We ran ωB97M-V//ωB97X-D3(BJ) on gaseous TaF5(thf) (name: pentafluoro(tetrahydrofuran)tantalum) (remark: not checked against measurements) and found that its IP_vert is 11.38 eV, its AIE (cation is a loosely bound fragment complex) is 10.23 eV, its EA_ad is 0.43 eV and its anion vertical detachment energy is 1.35 eV.